DFT results

Calculations on TiMoN2 [Pnnm, No. 58] with DFT-r2SCAN yield a density of states N(E) averaged over approximately EF ± 0.2 eV of 0.403 states/eV per atom.
With MVS, we obtain for L1₂-ordered Pd3Ag (-2.25% biaxial (001) strain at constant perpendicular cell length) a density of states N(E) averaged over approximately EF ± 0.2 eV of 0.954 states/eV per atom.
Calculations on AgCu [P4/nmm] (on the lattice of RhCu) with DFT (LDA) yield a density of states N(E) averaged over approximately EF ± 0.2 eV of 0.250 states/eV per atom.
With MS-PBEl, we obtain for Zr2NbN [P6_3/mmc, No. 194] a density of states N(E) averaged over approximately EF ± 0.2 eV of 0.906 states/eV per atom.
Calculations on LaPt3Al2 [P6/mmm, No. 191] ([0001]–[11-20] shear strain: +6.75%) with DFT-r2SCAN yield a density of states N(E) averaged over approximately EF ± 0.2 eV of 0.309 states/eV per atom, a total energy per atom referenced to zero strain of 18.33 meV atom⁻¹ and a shear component of the stress tensor of 4.773 GPa.
Calculations on Ti3RuPd4 [P4/mmm, No. 123] with DFT-r2SCAN yield a density of states N(E) averaged over approximately EF ± 0.2 eV of 0.490 states/eV per atom.
Calculations on HfTaN2 [I4_1/amd, No. 141] with r2SCAN+rVV10 yield a density of states N(E) averaged over approximately EF ± 0.2 eV of 0.372 states/eV per atom.
Calculations on SrSb [Immm, No. 71] with DFT-PBEsol yield a density of states N(E) averaged over approximately EF ± 0.2 eV of 0.250 states/eV per atom and an average Fermi velocity of 3.812 10⁵ m/s.
Calculations on Pt5Pd [Cmmm] with r2SCAN+SOC yield a density of states N(E) averaged over approximately EF ± 0.2 eV of 1.570 states/eV per atom.
Calculations on Ti6GaC [R-3] with DFT (LDA) yield a density of states N(E) averaged over approximately EF ± 0.2 eV of 1.052 states/eV per atom.
Calculations on MgPdZn2 [I4/mmm, No. 139] with optB86b-vdW yield a density of states N(E) averaged over approximately EF ± 0.2 eV of 0.226 states/eV per atom and an average Fermi velocity of 10.01 10⁵ m/s.
With DFT (LDA), we obtain for D022 MoNi3 a density of states N(E) averaged over approximately EF ± 0.2 eV of 0.758 states/eV per atom and an average Fermi velocity of 3.073 10⁵ m/s.
With DFT-HSE06, we obtain for MoRu2Ni [P4/mmm] a density of states N(E) averaged over approximately EF ± 0.2 eV of 0.400 states/eV per atom, an average Fermi velocity of 6.949 10⁵ m/s, a G_VRH of 165.4 GPa, an isotropic Young's modulus in the Voigt–Reuss–Hill (VRH) scheme of 421.7 GPa, an elastic stiffness constant C11 of 494.4 GPa and an elastic stiffness constant C12 of 181.0 GPa.
With SCAN, we obtain for LuRuIn5 [P4/mmm, No. 123] a density of states N(E) averaged over approximately EF ± 0.2 eV of 0.370 states/eV per atom.
With PBEsol+SOC, we obtain for C15 LaCo2 [Fd-3m, No. 227] a density of states N(E) averaged over approximately EF ± 0.2 eV of 1.347 states/eV per atom, a largest on-site spin moment of 0.763 μ_B and a maximum absolute local orbital moment of 0.066 μ_B.
With DFT-HSE06, we obtain for Sc2TiZnN [P4/mmm, No. 123] a density of states N(E) averaged over approximately EF ± 0.2 eV of 0.319 states/eV per atom.
With DFT-HSE06, we obtain for Na5Ga2 [R-3m, No. 166] a density of states N(E) averaged over approximately EF ± 0.2 eV of 0.399 states/eV per atom.
With WC, we obtain for LaAgZn2 [R-3m, No. 166] a density of states N(E) averaged over approximately EF ± 0.2 eV of 0.899 states/eV per atom and an average Fermi velocity of 4.038 10⁵ m/s.
With PBEsol+D3(BJ), we obtain for Ba3Zn2As4 [C2/m, No. 12] (lattice fixed to that of Ba3Zn2P4) a density of states N(E) averaged over approximately EF ± 0.2 eV of 0.096 states/eV per atom.
With DFT-HSE06, we obtain for W2IrAg [Pmmm, No. 47] a density of states N(E) averaged over approximately EF ± 0.2 eV of 0.386 states/eV per atom and an average Fermi velocity of 6.374 10⁵ m/s.
Calculations on ZrTi2InB [P4/mmm, No. 123] with TM yield a density of states N(E) averaged over approximately EF ± 0.2 eV of 0.689 states/eV per atom.
Calculations on Ta4Ti3 [P6/mmm, No. 191] (lattice fixed to that of Ta4V3) with DFT-PBEsol yield a density of states N(E) averaged over approximately EF ± 0.2 eV of 1.189 states/eV per atom.
With DFT-HSE06, we obtain for NbRhCoZn [I-4m2, No. 119] (at 20 gigapascals) a density of states N(E) averaged over approximately EF ± 0.2 eV of 0.268 states/eV per atom and an average Fermi velocity of 6.740 10⁵ m/s.
With r2SCAN+D3(BJ), we obtain for SrCuO2 [P4/mmm, No. 123] (lattice fixed to that of CaCuO2) a density of states N(E) averaged over approximately EF ± 0.2 eV of 0.168 states/eV per atom, an average Fermi velocity of 6.959 10⁵ m/s and a largest on-site spin moment of 0.000 μ_B.